Ba2LaTaO6 [R-3], +2.4% biaxial strain in (10-10), no Poisson relaxation | MACE-MPA-0 (machine-learned potential) (remark: without LO-TO splitting) | highest phonon wavenumber at q = 0 (without LO–TO splitting): 701 cm^-1
Ti3MoCuNi [I4/mmm], -1% (110) biaxial strain | EAM (force field) (remark: without LO-TO splitting) | highest phonon wavenumber at q = 0 (without LO–TO splitting): 292 cm^-1
CsKO2Cl [Cm] | r2SCAN (remark: without LO-TO splitting) | highest phonon wavenumber at q = 0 (without LO–TO splitting): 1199 cm^-1
Li2ZnThTe4 [P2/m] | HSE06 (remark: without LO-TO splitting) | highest phonon wavenumber at q = 0 (without LO–TO splitting): 281 cm^-1